DFT results

1. TaMo3Se6Te2 in Cm: LDA (remark: doubtful: it includes the strain energy of another functional's geometry) ΔHf -0.61 eV per atom
2. Ta4V4FeCo3 in P422: MACE-MPA-0 (machine-learned potential) ΔHf -0.12 eV per atom
3. ordered Ta0.75Nb0.25S2 in R-3m: mBEEF (remark: doubtful: it includes the strain energy of another functional's geometry) ΔHf -1.01 eV per atom
4. barium bismuth oxide BaBi2O4 in R-3m: rVV10 ΔHf -1.81 eV per atom
5. Zr3PtRhPdAlIn2 in Pm: GGA-PBEsol ΔHf -0.81 eV per atom
6. Mg2Cd5HgS8 in Fmm2: HSE ΔHf -0.88 eV per atom
7. zirconium tungsten nitride Zr3WN6 in Cmc2_1: HSE ΔHf -1.32 eV per atom
8. Mg3H4Si2O9 in P31m, isolated sheet, 1 layer thick: rVV10 ΔHf -2.31 eV per atom
9. Ca3ZnPS2Cl in Immm: GGA-PBEsol ΔHf -1.51 eV per atom
10. K2TeI3Br in Fmm2: GGA-PBEsol ΔHf -1.09 eV per atom
11. magnesium iridium germanide MgIrGe in P4/nmm: LDA+SOC (remark: doubtful: it includes the strain energy of another functional's geometry) ΔHf -0.44 eV per atom
12. ordered SrCuSb0.25As0.75 in I4mm: HSE (remark: doubtful: it includes the strain energy of another functional's geometry) ΔHf -0.80 eV per atom
13. Ge3C in R-3m: BEEF-vdW (remark: doubtful: it includes the strain energy of another functional's geometry) ΔHf 0.58 eV per atom
14. titanium tin platinum selenide TiSn2Pt2Se10 in C2/m: r²SCAN+D3(BJ)-ATM (remark: doubtful: it includes the strain energy of another functional's geometry) ΔHf -0.60 eV per atom
15. Y-Zr-Ir compound Y2ZrIr3 in P6_3/mmc: GGA-PBEsol ΔHf -0.83 eV per atom
16. ordered KAlSe1.5S0.5 in P1: r²SCAN ΔHf -1.37 eV per atom
17. InAsO4 in I4_1/amd: MACE-MPA-0+D3(BJ) (machine-learned potential) ΔHf -1.56 eV per atom [measured: InAsO4 (phase not stated): formation enthalpy = -233.8 kcal/mol (298 K)]
18. MoAsP in P1: HSE (remark: doubtful: it includes the strain energy of another functional's geometry) ΔHf -0.43 eV per atom
19. hafnium palladium phosphide HfPd2P2 in P-3m1: GGA-PBEsol ΔHf -0.81 eV per atom
20. Ti2SbTe2 in R-3m, isolated sheet, 1 layer thick: r²SCAN+D3(BJ) ΔHf -0.59 eV per atom
21. Te2Se in R3m, sheet, 1 layer: vdW-DF-C09 ΔHf 0.16 eV per atom
22. ordered Na0.5Li0.5HSe in Pnn2: LDA (remark: doubtful: it includes the strain energy of another functional's geometry) ΔHf -0.60 eV per atom
23. Cd6S4TeSe in C2: r²SCAN ΔHf -0.62 eV per atom
24. Pd-Ga-Al-Cd compound Pd6Ga6AlCd2 in R-3: MACE-MPA-0 (machine-learned potential) ΔHf -0.50 eV per atom
25. Sr4Li3AgTe4F4 in I-42m: GAM (remark: doubtful: it includes the strain energy of another functional's geometry) ΔHf -1.99 eV per atom
26. Rh-Pd-Bi compound RhPdBi4 in P4/mmm: GGA-PBEsol ΔHf -0.22 eV per atom
27. zinc aluminum manganese sulfide Zn2Al3MnS8 in R-3m: GGA-PBEsol ΔHf -0.96 eV per atom
28. potassium platinum fluoride KPtF6 in R-3: r²SCAN ΔHf -1.90 eV per atom
29. V-Mo-Rh compound V3Mo2Rh in P4/mmm: LDA (remark: doubtful: it includes the strain energy of another functional's geometry) ΔHf -0.18 eV per atom
30. Pb2TeSe in Pmmm: GAM ΔHf -0.37 eV per atom
31. calcium gold indium germanide Ca3AuIn3Ge2 in P-62m: vdW-DF2 (remark: doubtful: it includes the strain energy of another functional's geometry) ΔHf -0.48 eV per atom
32. ordered Cd0.5Zn0.5SiAs2 in I-4: GGA-PBEsol ΔHf -0.12 eV per atom